First-principles data

DFT-r2SCAN predicts that the FeRh4Ge2(0001) surface [R-3m] (top layer Rh, then Ge) has a surface energy of 1.53 J/m2.
DFT-r2SCAN predicts that the (11-1) surface of CaNb2O(P4O13)(P2O7) [C2/m] (ending in half a plane of O over Ca) has a surface energy of 0.85 J/m2.